Calculated properties

* gas-phase dissociative electron attachment e⁻ + AlMe2(nPr) → AlMe(nPr)⁻ + CH3: ωB97M-V//ωB97X-D3(BJ) (remark: not checked against measurements) 0 K thermochemical threshold energy 2.63 eV
* gas-phase dissociative ionization e⁻ + ZnH(NEt2) → Zn(NEt2) + H⁺ + 2 e⁻: CCSD(T)//ωB97X-D3(BJ) (remark: not checked against measurements) 0 K thermochemical threshold energy 17.14 eV
* the gas-phase ion-pair formation e⁻ + GaF3(PMe3) → GaF2(PMe3)⁺ + F⁻ + e⁻: r²SCAN-D4//ωB97X-D3(BJ) (remark: not checked against measurements) 0 K thermochemical threshold energy 8.49 eV
* gas-phase dissociative electron attachment e⁻ + SiF(OMe)3 → Si(OMe)3 + F⁻: ωB97M-V//ωB97X-D3(BJ) (remark: not checked against measurements) 0 K thermochemical threshold energy 3.77 eV
* gas-phase ion-pair formation e⁻ + Ir(EtCp)(C2H4) → Ir(C2H4)⁺ + EtCp⁻ + e⁻: B2GP-PLYP-D3(BJ)//ωB97X-D3(BJ) (remark: not checked against measurements) 0 K thermochemical threshold energy 10.12 eV
* gas-phase dissociative electron attachment e⁻ + Ta(NMe2)2 → Ta(NMe2)⁻ + NMe2: ωB97M-V//ωB97X-D3(BJ) (remark: not checked against measurements) 0 K thermochemical threshold energy 3.72 eV
* the gas-phase dissociative ionization e⁻ + SiHClBrI → SiHClI⁺ + Br + 2 e⁻: r²SCAN-D4//ωB97X-D3(BJ) (remark: not checked against measurements) 0 K thermochemical threshold energy 11.45 eV
* gas-phase dissociative ionization e⁻ + Ge(OH)(OtBu) → Ge(OH) + OtBu⁺ (rearranged) + 2 e⁻: r²SCAN-D4//ωB97X-D3(BJ) (remark: not checked against measurements) 0 K thermochemical threshold energy 9.82 eV
* gas-phase dissociative electron attachment e⁻ + Hthd → thd⁻ + H, parent molecule: 2,2,6,6-tetramethyl-3,5-heptanedione (enol), thd: the neutral radical of the 2,2,6,6-tetramethyl-3,5-heptanedionato ligand: PBE0-D3(BJ)//ωB97X-D3(BJ) (remark: not checked against measurements) 0 K thermochemical threshold energy 1.33 eV
* the gas-phase dissociative ionization e⁻ + AsH2(NEt2) → AsH(NEt2) + H⁺ + 2 e⁻: r²SCAN-D4//ωB97X-D3(BJ) (remark: not checked against measurements) 0 K thermochemical threshold energy 16.30 eV
* the gas-phase dissociative ionization e⁻ + LuMe2 → LuMe⁺ + CH3 + 2 e⁻: PBE0-D3(BJ)//ωB97X-D3(BJ) (remark: not checked against measurements) 0 K thermochemical threshold energy 8.57 eV
* the gas-phase dissociative electron attachment e⁻ + CF3OCHF2 → CF3OCF2⁻ + H, parent molecule: difluoromethyl trifluoromethyl ether: B2GP-PLYP-D3(BJ)//ωB97X-D3(BJ) (remark: not checked against measurements) 0 K thermochemical threshold energy 2.20 eV
* gas-phase dissociative electron attachment e⁻ + ZrCl4(NMe3) → ZrCl3(NMe3) + Cl⁻: PBE0-D3(BJ)//ωB97X-D3(BJ) (remark: not checked against measurements) 0 K thermochemical threshold energy 1.11 eV
* gas-phase dissociative electron attachment e⁻ + Ni(EtCp)(OH) → Ni(OH) + EtCp⁻: r²SCAN-D4//ωB97X-D3(BJ) (remark: not checked against measurements) 0 K thermochemical threshold energy 2.06 eV
* the gas-phase dissociative ionization e⁻ + IF4 → IF3⁺ + F + 2 e⁻: PBE0-D3(BJ)//ωB97X-D3(BJ) (remark: not checked against measurements) 0 K thermochemical threshold energy 12.94 eV
* gas-phase dissociative electron attachment e⁻ + SiMe2F → SiMeF + CH3⁻: CCSD(T)//ωB97X-D3(BJ) (remark: not checked against measurements) 0 K thermochemical threshold energy 2.25 eV